DFT results

## Sc4S [R-3m, No. 166], pressurized to 1 GPa
MS1 results
volume: 22.8 Å³/atom

## Pt6SnPb5 [R32, No. 155]
rev-vdW-DF2 results
volume: 22.9 Å³/atom